First-principles data

Crystal	Space group	System	Functional	Mean screening shift of In 3d5/2 [eV]
monoclinic Cs$_{3}$InMgSn$_{3}$	No. 11	element: In	r2SCAN	0.43